Computed values

CrN (I4/mmm), -1.2% isotropic strain within the (001) plane by DFT-LDA => strain normal to the (001) plane 0.387 %